First-principles data

cubic Hg3BeTe4 (P-43m, #215) by the Bethe-Salpeter equation for an X-ray absorption spectrum (on r2SCAN's bands) -> BSE absorption cross-section at the first Be K-edge peak 7.10 Mb